MgTe (Fm-3m) by DFT (r2SCAN) → density 4.79 g/cc, decomposition energy ΔEd (compound minus competing phases) 72 meV atom⁻¹, cohesion energy 2.98 eV per atom; vs observed: MgTe (phase not stated): cohesive energy = 2.86 eV per atom (heats of formation); MgTe (wurtzite, P63mc): density = 3.86 g/cm³ (calculated density)
Cu7 Na5 O6 (#71), temperature: 300 by hybrid DFT (HSE06) → HSE06 BTE lattice thermal conductivity κL in the best-conducting direction at 300 K 2.23 W/(m K), Tr(κL)/3 of the isotope-pure crystal at 300 K from the phonon Boltzmann equation with HSE06 1.96 W/(m K), four-phonon scattering fraction for heat-carrying phonons at 300 K (BTE, HSE06) 9.4 %, Λ50 at 300 K (phonon BTE, HSE06) 29.2 nm, a-axis lattice thermal conductivity at 300 K (BTE, HSE06) 2.23 W/(m K), lattice thermal conductivity along the b axis at 300 K from the Boltzmann transport equation with HSE06 1.74 W/(m K)
Be2 Ni3 Si4 (#44) by PBEsol with the coupling to phonons → Sommerfeld coefficient 11.90 mJ/(mol K²)
AlTa8IO25 (I-4) by G0W0@r2SCAN → fast impact ionisation onset E_onset for holes (G₀W₀) 8.0 eV, electron lifetime τ(Ec + 15 eV) from G_0W_0 2.05 fs, computed G0W0 band gap used for the impact ionization rates 2.40 eV
Co1 Mg17 O18 (#164) by r2SCAN+U → mean atomic volume 9.3 Å3/atom
CsAu2Cd2 (I4/mmm), (104) surface by r2SCAN+rVV10 → surface energy 0.57 J/m^2
Lu2 S5 Sc4 Si1 (#8), (131) face by DFT (r2SCAN) → surface energy 0.73 J/m^2
As1 Br1 I6 Mg2 (#12) by hybrid DFT (HSE06) → magnetic moment 0.00 μ_B/atom